When Sn₆SiS₂O₆ (R3m, rhombohedral) is calculated with rVV10, the volume is 21.9 Å³ per atom.
When HfWMo2Te8 (C2) is calculated with r²SCAN+rVV10, the volume is 26.8 Å³ per atom.
We ran r2SCAN meta-GGA on NaSr₂InI₂Br₄ (P1, triclinic) (at 2 GPa) and found that its volume is 33.4 Å³ per atom.
We ran r2SCAN meta-GGA on Cs₂SrCaI₆ (Fm3̄m, cubic) and found that its computed smallest direct gap is 4.362 eV.